According to r2SCAN+rVV10, orthorhombic Ca₂GaPS₅ (Pnma) (no spin) has a volume of 21.6 Å³ per atom.
According to r2SCAN+rVV10, kröhnkite-type Na₂Cd(SO₄)₂·2H₂O(010) has a surface energy of 0.30 J/m².
At the r2SCAN level, antiperovskite Ca₃SbN(210) shows a surface energy of 1.10 J/m².
According to r2SCAN, tetragonal Mn₂Pd₃(001) (I4/mmm) has a work function of 4.60 eV.
According to r2SCAN, Pr2IrSi3 (P6/mmm) (remark: 4f moments left out) has a net magnetic moment of 0.00 μB per atom.
At the derived from the RPA on the volume (on r2SCAN's orbitals) level, trigonal Mo₂TeS₃ (P3m1) shows a density by the RPA of 5.91 g/cm³.
At the r2SCAN level, monoclinic ScHf₄NbSi₄(101) (Pm) shows a surface energy of 2.31 J/m².
At the PBEsol+DMFT at 600 K level, double perovskite Ba₂MnMoO₆ (Fm3̄m) shows a magnetic ions' share of the states at the poorer edge of the gap by DMFT, taken as 0 if there is no gap or a wide band sets it of 0.00 %.
According to r2SCAN, rhombohedral DyAl₃ (R3̄m) has a tensile strain at the peak stress of 24 % and an ideal tensile strength along c of 14.1 GPa.
At the r2SCAN level, triclinic Cs₃SbH₂ (P1̄) shows a formation energy of -0.37 eV per atom.
According to AFQMC on cohesion (with the RPA's size correction), tetragonal Mg₂SnSiP₄ (I4̄) has a cohesive energy by AFQMC of 3.64 eV per atom and a share of the cohesive energy that comes from correlation of 44.4 %.
At the r2SCAN+rVV10 level, orthorhombic KDy₂Cu₃S₅ (Cmcm) shows a bulk modulus of 64 GPa.
According to the RPA on the volume (on r2SCAN's orbitals), MgAl2SiN4 (Pc) has a volume by the RPA of 10.61 Å³ per atom.
At the PBEsol+DMFT at 600 K with a fixed double counting, paramagnetic level, PrMnCoSi2 (I-4m2) (double counting: fixed, bands: pbesol, kelvin: 600) (remark: 4f levels left out; 4f moments left out) shows a paramagnet's gap by DMFT of 0.0 eV, a paramagnet's largest lasting local moment along one axis by DMFT of 2.46 μB and a largest instantaneous local moment along one axis by DMFT of 2.92 μB.
According to diffusion Monte Carlo on cohesion (with LDA's fixed nodes), tetragonal Cs₂Rb₅O₂Br₃ (I4/mmm) has a cohesive energy by diffusion Monte Carlo of 2.87 eV per atom.
At the r2SCAN level, cubic Fe₂ReAl(110) (Fm3̄m) shows a surface energy of 2.23 J/m².
At the r2SCAN level, hexagonal GdZnGe (P6₃/mmc) shows a volume of 20.6 Å³ per atom.
At the r2SCAN level, B20 RhSi (P2₁3) shows a density of 8.48 g/cm³, an energy above competing phases of 39 meV/atom, a cohesive energy of 5.86 eV/atom and a states at Fermi level of 0.12 per eV per atom. When it is measured, the density is 8.51 g/cm³ (cubic).
At the r2SCAN level, hexagonal Ta₂Fe₃Ge (P6₃/mmc) shows a magnetisation μ0M in r2SCAN of 0.00 T.
According to G₀W₀@r2SCAN (with r2SCAN's spin-orbit coupling added), orthorhombic Ca₃Zr₂O₇ (Cmcm) has a computed least direct gap by G0W0 with spin-orbit coupling of 5.76 eV and a computed excess of the least direct gap over the band gap by G0W0 with spin-orbit coupling of 0.00 eV.
According to r2SCAN, orthorhombic Sr₃Fe₂O₇ (Cmcm) has a computed band gap of 0.00 eV.
At the RPBE level, tetragonal Fe₃B₂ (P4/mbm) (compare: mixture) shows a volume in RPBE of 8.97 Å³ per atom, a formation energy in RPBE of -0.277 eV per atom and a largest moment on an atom in RPBE of 2.26 μB.
According to rev-vdW-DF2, monoclinic Li₃P₁₁ (Cm) has a volume of 20.4 Å³ per atom.
At the vdW-DF-cx level, NdOsCl (P-3m1) shows a density of 7.84 g/cm³, an energy above competing phases of 41 meV/atom and a states at Fermi level of 0.45 per eV per atom.